Crystal & Space group & System & Functional & Remark & Result \\
\hline
GaAl6BN8 & F-43m & neutral Al vacancy, 32-atom cell & r2SCAN & - & mean outward shift of the defect site's first shell of neighbours 0.181 Å; largest shift of a host atom 0.297 Å \\
HfTi$_{3}$Cu$_{2}$ & P4mm, tetragonal & neutral titanium vacancy (12-fold site), 24 atoms per supercell & r2SCAN & - & mean outward shift of the defect site's first shell of neighbours -0.114 Å; largest shift of a host atom 0.311 Å \\
C$_{2}$BiO$_{3}$ & C2/m, monoclinic & neutral carbon vacancy, 36 atoms per supercell & r2SCAN+D3(BJ) & doubtful: the result may have an error that comes from the set-up or the analysis & mean outward shift of the defect site's first shell of neighbours -0.868 Å \\
RbKMg$_{2}$Bi$_{2}$ & P4mm, tetragonal & neutral rubidium vacancy, 24 atoms per supercell & r2SCAN & - & mean outward shift of the defect site's first shell of neighbours -0.030 Å; largest shift of a host atom 0.143 Å \\
Ga4Al2P3Sb3 & P3m1 & neutral Ga-on-Al antisite (next to 3 P and 1 Sb), 36-atom cell & r2SCAN & - & mean outward shift of the defect site's first shell of neighbours 0.003 Å; largest shift of a host atom 0.014 Å \\
Zr$_{10}$Ga$_{3}$Bi$_{3}$ & P$\bar{6}$2m, hexagonal & neutral antisite bismuth on the zirconium sublattice (next to 3 Bi, 2 Ga and 10 Zr), 32 atoms per supercell & r2SCAN & - & mean outward shift of the defect site's first shell of neighbours 0.037 Å; largest shift of a host atom 0.193 Å \\
CsPdO$_{6}$I & P312, trigonal & neutral oxygen vacancy, 27 atoms per supercell & r2SCAN & - & mean outward shift of the defect site's first shell of neighbours -0.044 Å; largest shift of a host atom 0.149 Å \\
Mg$_{3}$ZrPd$_{4}$ & P4/mmm, tetragonal & neutral magnesium vacancy (14-fold site), 32 atoms per supercell & r2SCAN & - & mean outward shift of the defect site's first shell of neighbours -0.052 Å; largest shift of a host atom 0.162 Å \\
Cd$_{2}$OS & Cmc2$_{1}$, orthorhombic & neutral oxygen vacancy, 32 atoms per supercell & r2SCAN & - & mean outward shift of the defect site's first shell of neighbours -0.138 Å; largest shift of a host atom 0.414 Å \\
Ga6AlAs6Sb & R3m & neutral As-on-Ga antisite (site 3 of 6), 42-atom cell & PBEsol & - & mean outward shift of the defect site's first shell of neighbours 0.124 Å; largest shift of a host atom 0.133 Å \\
antiperovskite La3InN & Pm-3m & neutral N vacancy, 40-atom cell & r2SCAN & - & mean outward shift of the defect site's first shell of neighbours 0.121 Å; largest shift of a host atom 0.121 Å \\
Cd$_{6}$S$_{2}$Se$_{3}$Te & P31m, trigonal & neutral antisite tellurium on the selenium sublattice, 36 atoms per supercell & r2SCAN & - & mean outward shift of the defect site's first shell of neighbours 0.133 Å; largest shift of a host atom 0.164 Å \\
Nb$_{2}$WSi$_{6}$ & C222, orthorhombic & neutral tungsten vacancy, 36 atoms per supercell & r2SCAN & - & mean outward shift of the defect site's first shell of neighbours -0.074 Å; largest shift of a host atom 0.142 Å \\
edgarite (Nb$_{3}$FeS$_{6}$) & - & neutral niobium vacancy (site 1 of 2), 40 atoms per supercell & r2SCAN & - & mean outward shift of the defect site's first shell of neighbours -0.010 Å; largest shift of a host atom 0.134 Å \\
Sc2AlNbO7 & Cm & neutral O vacancy (site 2 of 5), 33-atom cell & HSE06 & doubtful: a label or description may not fit the structure that was computed & mean outward shift of the defect site's first shell of neighbours -0.125 Å \\
WAl$_{3}$ & Pmm2, orthorhombic & neutral aluminum vacancy (site 2 of 3), 32 atoms per supercell & r2SCAN & - & mean outward shift of the defect site's first shell of neighbours -0.045 Å; largest shift of a host atom 0.104 Å \\
Nb$_{2}$Cr & I4/mmm, tetragonal & neutral chromium vacancy, 27 atoms per supercell & r2SCAN & - & mean outward shift of the defect site's first shell of neighbours -0.059 Å; largest shift of a host atom 0.060 Å \\
Ge$_{7}$Si & Pm, monoclinic & neutral germanium vacancy (site 4 of 7), 32 atoms per supercell & r2SCAN & - & mean outward shift of the defect site's first shell of neighbours -0.262 Å; largest shift of a host atom 0.407 Å \\
In4Al4As3Sb5 & Cm & neutral Sb-on-As antisite (site 1 of 2), 32-atom cell & r2SCAN & - & mean outward shift of the defect site's first shell of neighbours 0.137 Å; largest shift of a host atom 0.164 Å \\
Ti$_{3}$Si$_{5}$C$_{8}$ & Pm, monoclinic & neutral titanium vacancy (site 1 of 3), 32 atoms per supercell & r2SCAN & - & mean outward shift of the defect site's first shell of neighbours -0.300 Å; largest shift of a host atom 1.602 Å \\
In$_{3}$Ga$_{2}$Al$_{3}$P$_{8}$ & Pm, monoclinic & neutral phosphorus vacancy (site 4 of 8), 32 atoms per supercell & r2SCAN & - & mean outward shift of the defect site's first shell of neighbours -0.120 Å; largest shift of a host atom 0.392 Å \\
LiCa$_{2}$NSe & P4/mmm, tetragonal & neutral nitrogen vacancy, 40 atoms per supercell & PBEsol & - & mean outward shift of the defect site's first shell of neighbours 0.130 Å; largest shift of a host atom 0.130 Å \\
Ca2Pd3Ag & R-3m & neutral Ag-on-Pd antisite, 24-atom cell & r2SCAN & - & mean outward shift of the defect site's first shell of neighbours 0.005 Å; largest shift of a host atom 0.060 Å \\
Cd$_{2}$Zn$_{2}$S$_{3}$Se & Amm2, orthorhombic & neutral antisite selenium on the sulfur sublattice (site 1 of 2), 32 atoms per supercell & r2SCAN & - & mean outward shift of the defect site's first shell of neighbours 0.085 Å; largest shift of a host atom 0.097 Å \\
ZrTi4NbN6 & P2/m & neutral Nb-on-Ti antisite (site 1 of 2), 24-atom cell & r2SCAN & - & mean outward shift of the defect site's first shell of neighbours 0.057 Å; largest shift of a host atom 0.117 Å \\
YMn7O12 & Im-3 & neutral Mn vacancy (4-fold site), 40-atom cell & r2SCAN & not the ground state & mean outward shift of the defect site's first shell of neighbours 0.214 Å; largest shift of a host atom 0.227 Å \\
Ti$_{2}$NbB$_{4}$ & Immm, orthorhombic & neutral niobium vacancy, 35 atoms per supercell & r2SCAN & - & mean outward shift of the defect site's first shell of neighbours -0.022 Å; largest shift of a host atom 0.048 Å \\
Ca$_{4}$AuZn & P4/mmm, tetragonal & neutral gold vacancy, 24 atoms per supercell & r2SCAN & - & mean outward shift of the defect site's first shell of neighbours 0.048 Å; largest shift of a host atom 0.050 Å \\
2H-NbSe$_{2}$ & - & neutral selenium vacancy, 24 atoms per supercell & r2SCAN+D3(BJ) & - & mean outward shift of the defect site's first shell of neighbours 0.215 Å; largest shift of a host atom 0.467 Å \\
NaInP & C2/m, monoclinic & neutral phosphorus vacancy, 36 atoms per supercell & r2SCAN & - & mean outward shift of the defect site's first shell of neighbours -0.014 Å; largest shift of a host atom 0.257 Å \\
RuRh$_{2}$ & P$\bar{3}$m1, trigonal & neutral ruthenium vacancy, 27 atoms per supercell & r2SCAN & - & mean outward shift of the defect site's first shell of neighbours -0.006 Å; largest shift of a host atom 0.066 Å \\
Ge$_{4}$Si$_{5}$C$_{3}$ & P3m1, trigonal & neutral antisite germanium on the carbon sublattice (site 2 of 3), 36 atoms per supercell & r2SCAN & doubtful: the result may have an error that comes from the set-up or the analysis & mean outward shift of the defect site's first shell of neighbours 0.322 Å \\